Calculated properties

r2SCAN+rVV10 gives Ba₆ZnN₂ (space group No. 12) a mean atomic volume of 41.6 Å3/atom.
r2SCAN+U gives Mn2O(PO4) (space group C2/c) a mean atomic volume of 11.6 Å3/atom.
DFT-r2SCAN predicts that LaRh3SiB (space group Cmcm) has a mean atomic volume of 16.6 Å3/atom.
DFT-r2SCAN gives LiCrO3F (space group C2/m) a mean atomic volume of 13.6 Å3/atom.
DFT-r2SCAN predicts that Li₇Yb₂CuN₄ (space group No. 44) has a mean atomic volume of 12.3 Å3/atom.
DFT-r2SCAN predicts that Hf₂ZrFe₃ (space group No. 123) has a mean atomic volume of 15.6 Å3/atom.
DFT-r2SCAN predicts that RhPdGe₂ (space group No. 31) has a mean atomic volume of 15.6 Å3/atom.
DFT-r2SCAN gives Zr3Rh2CuAl3 (space group P-62m) a mean atomic volume of 17.0 Å3/atom.
DFT-r2SCAN gives La2Mg4RuAg (space group Amm2) a mean atomic volume of 24.4 Å3/atom.
DFT-r2SCAN predicts that Hf₄FeSi (space group No. 124) has a mean atomic volume of 18.4 Å3/atom.
DFT-r2SCAN gives SrLa₂YRu (space group No. 123) a mean atomic volume of 35.9 Å3/atom.
r2SCAN+U predicts that Gd2ZnFeO6 (space group R-3) has a mean atomic volume of 11.3 Å3/atom.
DFT-r2SCAN gives SrTi₄N₆ (space group No. 63) a mean atomic volume of 11.0 Å3/atom.
r2SCAN+rVV10 predicts that Cs₂RbAsCl₆ (space group No. 225) has a mean atomic volume of 33.5 Å3/atom.
r2SCAN+rVV10 gives Y₄SbAs₂Te (space group No. 10) a mean atomic volume of 26.7 Å3/atom.
r2SCAN+U gives TiNbF₆ (space group No. 139) a mean atomic volume of 16.6 Å3/atom.